r²SCAN predicts that Mg on Al's site next to interstitial H in alpha-Al2O3 (space group R-3c) (charge 0, C1 symmetry, local vibrational mode: the 2nd highest of 3, a bend or wag of H across its bond to O) has a wave number within the harmonic approximation of 1362 cm-1 and a harmonic vibrational frequency of the deuterated defect (H → D) of 988 cm-1.
GGA-PBEsol predicts that zirconium at the titanium position in rocksalt titanium carbide (remark: not checked against measurements) has a triply degenerate eigenvalue of the elastic dipole tensor (> 0 for dilatation of the crystal) of 10.3 eV.